Simulation summary

compound & space group & system & experimental value & functional & result \\
\hline
AgSr$_{2}$As$_{2}$H & P3m1 & - & - & r2SCAN & theoretical E$_{P}$ at the smallest direct gap 7.14 eV; theoretical offset of the absorption edge above E$_{g}$ 0.07 eV \\
ammonium tetrafluorogallate & I4/mcm & - & - & HSE06 with spin-orbit coupling & HSE06 spin-splitting energy ΔE at the CBM 0.000 meV; E$_{g}$ (HSE06+SOC) 7.81 eV; VBM spin splitting (HSE06) 0.000 meV; Rashba spin-orbit coupling parameter at the bottom of the conduction band in HSE06 0.00 eV Å; VBM Rashba splitting coefficient calculated with HSE06 0.00 eV Å; offset of the smallest direct gap above the band gap from the HSE06 hybrid functional with spin-orbit interaction 0.00 eV \\
α-MgH2 & P42/mnm & temperature: 300 & - & Boltzmann equation in PBEsol & mean κ$_{L}$ at 300 K (BTE, PBEsol) 28.35 W/(m K); lowest directional κ$_{L}$ at 300 K from the PBEsol phonon Boltzmann transport equation 24.74 W/(m K); ratio of highest to lowest directional lattice thermal conductivity at 300 K from the Boltzmann transport equation with PBEsol 1.44; average phonon linewidth-to-frequency ratio at 300 K from the Boltzmann transport equation with PBEsol 1.2 %; relative contribution of phonon coherences to the lattice thermal conductivity at 300 K (BTE, PBEsol) 1 % \\
AlGeSe & R-3m & - & - & HSE06 & theoretical band gap 1.38 eV \\
niobium triselenide & P2$_{1}$/m & - & - & r2SCAN & volume 22.1 A^3/atom \\
tellurium dioxide & P-42$_{1}$m & - & TeO2 (P41212): formation enthalpy = -77.58 kcal/mol (291 K) & PBEsol & formation energy -1.04 eV/atom \\
AuNbTi$_{2}$ & P4$_{2}$/mmc & - & - & r2SCAN+rVV10 & magnetic moment 0.00 μB/atom \\
Sn$_{3}$CdP$_{8}$(10-11) slab & R-3 & - & - & PBEsol & surface energy 0.50 J m⁻² \\